First-principles data

r2SCAN+rVV10 predicts that tetragonal Pb₅VNb₂Te₂ (P4/mmm) (remark: the magnetic order is undecided) has a magnetic moment per atom of 0.0 Bohr magnetons per atom.